First-principles data

When the Ti-Cr-Ru compound Ti6CrRu5 (space group Immm) is calculated with r²SCAN, the Fermi-level density of states is 0.56 per eV per atom.
We ran r²SCAN on CaRuRhB2 (space group I-4m2) and found that its Fermi-level density of states is 0.33 per eV per atom.
We ran r²SCAN on Sc2Si (space group Pnma) and found that its Fermi-level density of states is 0.45 per eV per atom.
We ran r²SCAN on the Fr-Tl-Pb compound FrTlPb (space group Cm) and found that its Fermi-level density of states is 0.40 per eV per atom.